First-principles data

formula, case, functional, remark, nuclear quadrupole coupling constant C_Q of ¹⁷O [MHz]
amorphous In-Ga-Zn oxide (In:Ga:Zn = 3:2:1), "O atom (bonded to 1 In and 2 Ga; 3.50 Å from the defect) at interstitial H (charge -1; as H on metal; nearest metals Zn at 1.8 Å, In at 1.9 Å, Ga at 2.9 Å, Zn at 3.1 Å and In at 3.1 Å)", LAK on r²SCAN geometries, such values missed their lab check; a learned potential made the glass; usually not the lowest form at this charge, -3.50
InGaZnO4 in the amorphous state, "O atom (bonded to 1 In and 2 Zn at 1.89 to 2.03 Å), pristine, quenched model 4", LAK on r²SCAN geometries, such values missed their lab check; a learned potential made the glass, 4.96